Computed values

We ran r2SCAN+rVV10 on a free-standing (10-10) film of 2 cation layers cut from wurtzite (P63mc) ZnO (bare) (remark: not checked against measurements; the film left that phase as it relaxed, and what it became depends on the search) and found that its excess stress per surface in the direction of the 3.23 Å cell edge (positive values tensile) is -1.97 N/m, its excess stress per surface transverse to the 3.23 Å cell edge (positive values tensile) is -2.45 N/m and its magnitude of the shear component of the excess stress per face along the 3.23 Å axis is 0.00 N/m.